DFT results

Within r²SCAN, BaAg3Ga2 [P6/mmm] is found to have a shear modulus of 12 GPa and a Young's modulus of 33 GPa. A silver interstitial defect in barium bismuth oxide Ba2Bi2O5 [P21/c] was studied in the study of a defect (r2SCAN, against HSE06's band edges), where its defect's formation energy in mid-gap, under the growth that favours it equals 2.10 eV and its mid-gap cost of interstitial Ag from its element equals 2.10 eV.